Q: What does r2SCAN+rVV10 give for the reaction AlBr2* + F* + SiBr4(g) → AlBr3* + SiFBr3(g) at the added Al atom (originally bonded to 5 F) on α-AlF3(01-12) with one extra AlF3 formula unit (1.92 nm² cell) (remark: not checked against measurements; a state may be metastable)?
A: The reaction energy ΔE for taking up the ligand is -0.02 eV.

Task: estimate the r2SCAN result for an O atom (neighbours Ga at 1.86 Å (which has 3 O), Ga at 1.88 Å (4 O), Zn at 1.96 Å (4 O); 2.74 Å from the defect) at an O vacancy holding one H (charge 0; as H on metal; the missing O was bonded to 1 Ga and 3 Zn; nearest metals Zn at 1.4 Å, Ga at 1.8 Å, Ga at 3.2 Å, Zn at 3.4 Å and Ga at 3.6 Å) in amorphous multicomponent oxide with In, Ga and Zn cations in a mole ratio of 1:3:2 (remark: a learned potential made the glass; this form is never the stable one in HSE06).
Answer: s contribution to the local spin moment in the PAW sphere 0.006 electrons and spin-up minus spin-down p occupancy of the atom's PAW sphere 0.051 electrons

Task: estimate the r2SCAN+rVV10 result for the reaction N-H* + Hf(NMe2)4 → N-Hf(NMe2)3* + HNMe2 (first ligand exchange) on β-phase Si3N4(0001) with surface group densities of 6.0 nm⁻² (NH2) and 6.0 nm⁻² (NH) (1.50 nm² cell).
Answer: change in activation energy on including ZPE, with the adsorbed state as the initial state -0.11 eV, zero-point correction to ETS, with the separated reactants as the zero of energy -0.10 eV, zero-point vibrational contribution to ΔE_ads in the pre-reaction state 0.01 eV and zero-point energy correction to the reaction energy from the separated reactants to the separated products 0.04 eV

Q: What does HISS give for O interstitial in an amorphous In-Zn mixed oxide (In:Zn = 1:1 by moles of metal) (at a site where it rests at charge 0 as a peroxide ion, with O bonded to Zn at 2.12 Å, In at 2.19 Å, and O bonded to In at 2.25 Å, In at 2.34 Å, In at 2.55 Å, Fermi level at the conduction band minimum, against ½O2) (remark: a learned potential made the glass; not checked against measurements, and a related check on crystals missed; one site in one model)?
A: The formation energy at charge 0 is 0.60 eV.

Task: estimate the HSE06 on r2SCAN+rVV10 geometries result for Pca2₁ Hf0.5Zr0.5O2 with 6.25% Ge on the cation sites (clamped to the polar phase's (001) plane at +1% biaxial strain, in its own lowest orientation, one quasi-random Hf15Zr15Ge2O64 cell) (remark: not checked against measurements).
Answer: computed energy gap (counting any defect levels) 5.6 eV

Q: What does HSE06 give for an O vacancy (charge +1; the missing O was bonded to 4 In; nearest metals In at 2.2 Å, In at 2.3 Å, In at 2.3 Å, In at 2.4 Å and In at 3.6 Å) in a-InGaO (In:Ga = 3:1) (remark: not checked against measurements; a learned potential made the glass; it may ionize in a larger cell)?
A: The excess energy over the mean of the next higher and next lower charge states (positive means never the ground state) is 0.45 eV.

Q: What does rev-vdW-DF2//r2SCAN+rVV10 give for the reaction aniline → NHPh* + H* (by N-H scission) on HfO2(-111) (monoclinic, hydroxylated, terminal OH 2.3/nm², bridging OH 2.3/nm²) (1.31 nm² cell) (remark: not checked against measurements; the reference surface relaxed to a lower form; the surface rearranged as it relaxed)?
A: The ΔE_rxn (separated reactants → adsorbed products, surface annealed) is -0.79 eV.

Q: What does RPBE//rev-vdW-DF2 give for Ta(CH3)2Cl(ads) → Ta(CH3)Cl(ads) + CH3(ads) on Al3Ta(110) with Al termination (remark: the saddle is mainly another motion than the bond's breaking)?
A: The forward activation barrier from the adsorbed reactant is 0.39 eV.

Q: What does ωB97X-D3(BJ) give for gaseous MoSCl3 (name: trichlorosulfidomolybdenum)?
A: The largest Cl–Mo–S bond angle is 117 deg.

Task: estimate the scalar-relativistic MP2 result for an isolated pair of neutral Re and Bi atoms (lowest electronic state found, relative to the separate atoms) (remark: not checked against measurements; lacks spin-orbit coupling, which matters here).
Answer: interaction potential at an internuclear distance of 1.2 Å 156.9 eV, interaction potential at an internuclear distance of 1.3 Å 103.4 eV, interaction potential at an internuclear distance of 1.4 Å 68.47 eV, interaction potential at an internuclear distance of 1.5 Å 45.68 eV, interaction potential at an internuclear distance of 1.6 Å 30.18 eV and interaction potential at an internuclear distance of 1.8 Å 11.21 eV

Q: What does HSE06 give for a Pt-on-Ga substitution in beta-Ga2O3 (C2/m, No. 12) (on the Ga site with 6 O neighbours at a mean 2.00 Å, net spin 1 μB at charge 0 and 0 μB at charge -1) (remark: a lower electronic state was found; the host also self-traps holes; such energies were too low in their lab check)?
A: The vertical transition energy for radiative hole capture, initial charge state -1 is 2.56 eV.

Task: estimate the r2SCAN+rVV10//rev-vdW-DF2 result for HI adsorbed on Rh(111) (remark: the same calculation in rev-vdW-DF2 missed its lab check on binding energies; some starts fell apart, so it may be short-lived; the slab's lower magnetic state isn't used).
Answer: ΔG of adsorption at 200 °C and a pressure of 10 Pa, harmonic adsorbate model 0.14 eV, ΔG of adsorption at 300 °C and a pressure of 10 Pa, harmonic adsorbate model 0.35 eV and ΔG of adsorption at 400 °C and a pressure of 10 Pa, harmonic adsorbate model 0.55 eV

Q: What does PBEsol give for wurtzite AlN with Y on 8.33% of the cation sites, with the dopants confined to every second basal plane (stress-free, Al44Y4N48 cell, uniform polarization reversal through the layered hexagonal structure)?
A: The Ps = ΔP/2 along the c axis is 126.3 μC cm⁻².

Task: estimate the LDA on PBEsol geometries result for randomly placed Pd atoms on Si sites in Pd2Si (P-62m) (5.8 per 100 lattice sites, or 17% of the Si sites) (remark: many defects may have changed form on relaxing).
Answer: electronic density of states at the Fermi energy, N(EF) 0.39 states/(eV atom)

Task: estimate the HSE06-D3(BJ)//r2SCAN+rVV10 result for the reaction C4H12NSi* + H2 → C4H13NSi + H* at a full inhibitor layer of bis(dimethylamino)dimethylsilane (bound by SiMe2(NMe2)2 + H* → SiC4H12N* + C2H7N; 0.7 per nm²) on model SiOCH: methylated a-SiO2, 2.8 Si-CH3 nm⁻², 1.4 OH nm⁻² (1.45 nm² cell) (remark: r2SCAN+rVV10 missed its lab check on layers' densities and losses; one patch of a glass that a learned potential made; the slab may have a lower form).
Answer: activation barrier relative to the adsorbed state 2.59 eV, transition-state energy relative to the separated reactants 2.52 eV, ΔE_rxn (separated reactants → adsorbed products) 0.95 eV, ΔE, separated reactants → separated products 1.63 eV and energy required to desorb the gaseous product 0.67 eV

Q: What does ωB97X-D3(BJ) give for the gas-phase ligand-exchange reaction HfF4 + Al(C2H5)3 → Hf(C2H5)F3 + Al(C2H5)2F?
A: The reaction entropy ΔSr (298 K, 1 bar) is 33.0 J/(mol K) and the zero-point energy difference (products minus reactants) is -0.1 kJ mol⁻¹.

Task: estimate the HSE06 on r2SCAN+rVV10 geometries result for a free-standing (011) film of 4 cation layers cut from polar orthorhombic (Pca21) Hf0.5Zr0.5O2 (polar axis c, Hf and Zr in alternate planes, with 1 × (OH⁻ added on the positive face and H⁺ added on the negative face) per 37 Å² cell) (remark: not checked against measurements; sensitive to the arrangement of H).
Answer: vacuum level difference between the polar faces (positive minus negative) 1.27 eV and ionization energy shift with respect to the bare film (referenced to the bulk band edge, average of both faces) 0.24 eV

Q: What does optB88-vdW//rev-vdW-DF2 give for the surface reaction Nb(CH3)3Cl2* + H* → Nb(CH3)2Cl2* + CH4* on the Si-terminated NbSi2(10-12) surface (remark: this method puts whole depositions too far uphill; the surface itself rearranges)?
A: The ΔEr (each adsorbed species calculated separately) is -1.22 eV.

Task: estimate the ωB97M-V//PBE0-D3(BJ) result for the gas-phase reaction BMe3(OH2) → BMe3 + H2O (remark: this method missed its lab check).
Answer: bond dissociation energy at 298 K (as an enthalpy) 7.9 kJ mol⁻¹, reaction free energy at 298 K and 1 bar -36 kJ mol⁻¹, reaction free energy at 500 K and 1 bar -63 kJ mol⁻¹ and reaction free energy at 700 K and 1 bar -90 kJ mol⁻¹

Q: What does RPBE//rev-vdW-DF2 give for SiH2SiH2* → 2 SiH2* on Si-terminated Mo3Si(110) (remark: a lower path, on which other bonds change too, may exist)?
A: The forward activation barrier from the adsorbed reactant is 0.78 eV.

Q: What does r2SCAN with semicore states give for an O atom (bonded to 3 In at 2.08 to 2.10 Å) in In2O3 in the amorphous phase (defect-free, quenched sample 4) (remark: such values missed their lab check; a learned potential made the glass)?
A: The ¹⁷O quadrupolar coupling constant C_Q is 4.33 MHz.

Q: What does B2GP-PLYP-D3(BJ)//ωB97X-D3(BJ) give for gaseous Ga(iPr)3 (name: triisopropylgallium) (remark: not checked against measurements)?
A: The IP_ad is 7.41 eV, the electron affinity (adiabatic) is 0.11 eV and the vertical photodetachment energy of the anion is 0.80 eV.

Q: What does HSE06 give for a Si dangling bond (backed by two O and one Si) with added NH2 near the interface of SiO2 on Si(110) (1.4 Å into the amorphous SiO2 from interface 1) (remark: one site in one model)?
A: The net spin moment, q = 0 is 0.00 Bohr magnetons.

Task: estimate the r2SCAN+rVV10//rev-vdW-DF2 result for Ir(111): cyclo[C(CH)CHCHCHCH]* → cyclo[C(C)CHCHCHCH]* + H* (remark: the same calculation in rev-vdW-DF2 missed its lab check).
Answer: forward activation barrier from the adsorbed reactant 0.61 eV